Q: What does HSE06@PBE give for rhombohedral GaBP₂ (R3m) (+0.8% biaxial strain in the (0001) plane)?
A: The calculated band gap is 1.3 eV.